DFT results

Crystal, System, Theory, Remark, Calculated mean energy of the majority-spin Bi s level in the gap (above the valence band edge) [eV], Calculated bottom of the majority-spin Bi s level in the gap (above the valence band edge) [eV], Calculated top of the majority-spin Bi s level in the gap (above the valence band edge) [eV], Filling of the majority-spin Bi s level in the gap [%], Share on Bi of the majority-spin Bi s level in the gap [%]
"hexagonal SiC (4H, P6₃mc) with 1.0×10²¹ Bi atoms/cm³ occupying 2.08% of the Si positions", "neutral dopant in a periodic supercell, quasi-cubic site with 4 C neighbors, undoped r2SCAN lattice parameters, 3m site symmetry, without SOC", LAK on r²SCAN geometries, "not checked against measurements; another form is close in energy, and other methods may prefer it", 2.69, 2.26, 2.88, 87, 32